DFT results

At the transition-state theory on RPBE//r2SCAN+rVV10 level, the reaction O-Hf(MeCp)2(OMe)* + O3 → O-Hf(MeCp)(OMe)(MeCpO3)* (oxidant's insertion; following O-H* + Hf(MeCp)2Me(OMe) → O-Hf(MeCp)2(OMe)* + CH4; the grafted Hf is bonded to one O of the surface) on SiO2(101) surface (α-cristobalite) bearing 4.9 OH/nm² as single silanols (cell cross-section 1.63 nm² parallel to the surface) (remark: not checked against measurements; one determinant describes ozone poorly) shows a common logarithm of the barrier-crossing frequency per free site, in s⁻¹, from the gas at 1 Torr and 100 °C of 1.0, a common logarithm of the barrier-crossing frequency per free site, in s⁻¹, from the gas at 1 Torr and 200 °C of 0.9, a common logarithm of the barrier-crossing frequency per free site, in s⁻¹, from the gas at 1 Torr and 300 °C of 0.9 and a common logarithm of the barrier-crossing frequency per free site, in s⁻¹, from the gas at 1 Torr and 400 °C of 0.9. According to transition-state theory on r2SCAN+rVV10, the etch step (*Si)SiHF2 + H2O(g) → *SiH + SiHF2(OH)(g) (H2O breaking the last Si-Si back bond) on Si(111) with a single hydrogen atom chemisorbed on each first-layer silicon atom (computational cell spanning 1.15 nm² in the surface plane) (remark: this method missed its lab check on barriers) has a log10 of the elementary-step rate per free surface site in s⁻¹ from the gas at p = 1 Torr and T = 25 °C of -14.2, a log10 of the elementary-step rate per free surface site in s⁻¹ from the gas at p = 1 Torr and T = 250 °C of -7.2, a log10 of the elementary-step rate per free surface site in s⁻¹ from the gas at p = 1 Torr and T = 600 °C of -3.3, a log10 of the elementary-step rate constant in s⁻¹ from the adsorbed state at T = 25 °C of -8.6 and a log10 of the elementary-step rate constant in s⁻¹ from the adsorbed state at T = 250 °C of -0.4.